Calculated properties

At the DFT (PBEsol) level, monoclinic SiO2 (Cc) (biaxial ε∥ = -0.8%, (010) plane) shows a strain energy of 0.430 meV atom⁻¹ and a mean in-plane stress σ∥ (positive = tensile) of -0.556 GPa.
At the DFT (PBEsol) level, wurtzite MgTe (P63mc) (+1.5% shear strain between [11-20] and [1-100]) shows a strain energy of 0.254 meV atom⁻¹ and a shear stress of 0.163 GPa.
At the PET-OMat-S (machine-learned potential) level, rock-salt ZnO (Fm-3m) (+0.5% uniaxial strain along [001]) shows a strain energy of 0.061 meV atom⁻¹ and a uniaxial normal stress (compression negative) of 0.424 GPa.
At the PET-OMat-S (machine-learned potential) level, tetragonal SrAuCuGe2 (I-4m2) (biaxial ε∥ = +2.25%, (001) plane) shows a strain energy of 5.506 meV atom⁻¹ and a mean in-plane stress σ∥ (positive = tensile) of 1.699 GPa.